First-principles data

HSE06 hybrid DFT predicts that Ni3PdSi8 in No. 221 (remark: doubtful: it includes the strain energy of another functional's geometry) has a mixing enthalpy with respect to Fm-3m NiSi2 and Fm-3m PdSi2 of 14.98 meV per atom.